Simulation summary

Li4Hf2MoWO12 (space group C2) by GGA-PBE (remark: doubtful: the cell and its end members may not have kept one structure) → mixing enthalpy with respect to C2 Li2HfMoO6 and C2 Li2HfWO6 0.037 meV/atom